Crystal & Case & Method & Remark & G(TS3, B-O breaking) − ΣG(isolated reactants) at 25 °C [kJ mol⁻¹] \\
\hline
aqueous-phase B–O bond breaking in the B(OH)F-OSi(OH)$_3$ borosilicate-glass cluster model by anionic HF$_2$⁻ with NH$_4$⁺ & extra explicit H2O: 3, etchant: 1 mol/L, preassociated, mechanism: associative & r²SCAN-D4/SMD//B3LYP-D4 & this method missed its lab check; no saddle was found, so a constrained structure stands in for it & 20.3 \\